Crystal & System & Functional & Remark & Energy of the transition state relative to the gas-phase reactant [eV] \\
\hline
dissociation of adsorbed CH$_3$CH$_2$I into adsorbed C$_2$H$_5$ and I on the Rh(111) surface precovered with 1.9 MeCp ligands per nm² & lateral cell area: 1.57 nm² & rev-vdW-DF2 & this method missed its lab check on clean surfaces' barriers; any barrier to entering the layer is left out & -0.79 \\
dissociation of adsorbed CH$_3$CH$_2$I into adsorbed CH$_3$CHI and H on Ir(111) at an EtCp precoverage of 1.9 nm⁻² & lateral cell area: 1.61 nm² & optB88-vdW//rev-vdW-DF2 & the same calculation in rev-vdW-DF2 missed its lab check on clean surfaces' barriers; any barrier to entering the layer is left out; a reactant or product has no intact minimum & 0.11 \\
decomposition of surface-bound MoOCl$_4$ to surface-bound MoCl$_4$ and O on Mo(110) with 5.3 coadsorbed NH per nm² & lateral cell area: 1.12 nm² & r2SCAN+rVV10//rev-vdW-DF2 & the same calculation in rev-vdW-DF2 missed its lab check on clean surfaces' barriers; the layer rearranges into a higher form than its reference, and a lower one may exist; any barrier to entering the layer is left out & -6.27 \\
reaction Ni(CH2CHCH2)(Cp)* → Ni(CH2CHCH2)* + (Cp)* on Ni-terminated δ-Ni2Si(100) (axes b < a < c) precovered with 2.9 N(CH3)2 per nm² & lateral cell area: 1.05 nm² & rev-vdW-DF2 & this method missed its lab check on clean surfaces' barriers; the barrier may be too high, as the path starts above the reactants' lowest state; the layer rearranges into a higher form than its reference, and a lower one may exist & -0.32 \\
Ni(CO)$_4$* → Ni(CO)$_3$* + CO* on the (110) face of NiAl, Al/Ni-terminated, with 10.7 H nm⁻² preadsorbed & lateral cell area: 0.94 nm² & RPBE//rev-vdW-DF2 & the saddle has no imaginary mode on a rigid slab; the layer rearranges into a higher form than its reference, and a lower one may exist; any barrier to entering the layer is left out & 1.13 \\
reaction SiH$_3$N(CH$_3$)$_2$* → SiH$_2$N(CH$_3$)$_2$* + H* on Si-terminated tetragonal MoSi$_2$(112) precovered with 1.8 C$_6$H$_6$ per nm² & lateral cell area: 1.65 nm² & r2SCAN+rVV10//rev-vdW-DF2 & the same calculation in rev-vdW-DF2 missed its lab check on clean surfaces' barriers; the barrier may be too high, as the path starts above the reactants' lowest state; any barrier to entering the layer is left out & -0.11 \\
the reaction SiH2Cl2* → SiHCl2* + H* on Si-terminated C54-TiSi2(111) precovered with 15.4 F per nm² & 1.36 nm² cell & RPBE//rev-vdW-DF2 & the layer has a lower arrangement that the search missed; the surface itself rearranges; counts from the reactant's rearranged layer; may include a further rebuilding of the surface & 2.36 \\
the reaction SiH2I2* → SiH2I* + I* on Si-terminated PtSi(011) (axes b < a < c) precovered with 4.4 PF3 per nm² & 1.58 nm² cell & rev-vdW-DF2 & this method missed its lab check on clean surfaces' barriers; the layer has a lower arrangement that the search missed; the surface itself rearranges; the layer rearranges into a higher form than its reference, and a lower one may exist; the search may have missed a lower arrangement of the layer; any barrier to entering the layer is left out & 0.13 \\